compound	symmetry	system	functional	remark	highest-frequency Γ mode without LO–TO splitting [1/cm]
Hf2WSi2Ge	Cmmm, #65	-	PET-MAD-S 1.6 (machine-learned potential)	without LO-TO splitting	330
Cs2TeO4	I4/mmm, #139	-	r²SCAN	without LO-TO splitting	752
Fe3PtNi4	C2/m	-	EAM (force field)	without LO-TO splitting	303
CdZnTe2	R3m	-	bond-order (force field)	without LO-TO splitting	226
LaAlGeN2O2	P3m1, #156	-	MACE-MPA-0 (machine-learned potential)	without LO-TO splitting	901
NaAuCl4	C2/c, #15	-	MACE-MPA-0 (machine-learned potential)	without LO-TO splitting	336
La8AsP3Sb4	I4/mmm	-	HSE06	without LO-TO splitting	211
Y3Si2C2	I4/mmm, #139	at the lattice parameters of U3Si2C2	PBEsol	without LO-TO splitting	894
PbMgSe2	Pmc2_1, #26	-	MACE-MPA-0 (machine-learned potential)	without LO-TO splitting	263
HfIrCuIn	F-43m, #216	-	PET-OMat-S (machine-learned potential)	without LO-TO splitting	157
Zr4GaSnC2	P-6m2, #187	-	SevenNet-l3i5 (machine-learned potential)	without LO-TO splitting	502
Zr4HfAlN6	C2/m, #12	-	PET-OMat-S (machine-learned potential)	without LO-TO splitting	730